{"compound": "a shorted capacitor of tetragonal (P4mm) BaTiO3 (001) on SrO-ended SrRuO3(001) and under Ir(001)", "system": "17 cation planes thick, ending in TiO2, cubic perovskite SrRuO3 and fcc Ir strained to fit the film, abrupt single-domain model, polarized away from the top interface, reached by spontaneous reversal from the opposite polarity, planes counted from the interface that the polarization points away from", "method": "r²SCAN+rVV10", "remark": "not checked against measurements", "plane-resolved DOS at E = EF in cation plane no. 13 [per eV per cation]": 0.00022, "plane-resolved DOS at E = EF in cation plane no. 14 [per eV per cation]": 2.1e-05, "plane-resolved DOS at E = EF in cation plane no. 15 [per eV per cation]": 0.0030, "plane-resolved DOS at E = EF in cation plane no. 16 [per eV per cation]": 0.0012, "plane-resolved DOS at E = EF in cation plane no. 17 [per eV per cation]": 0.058}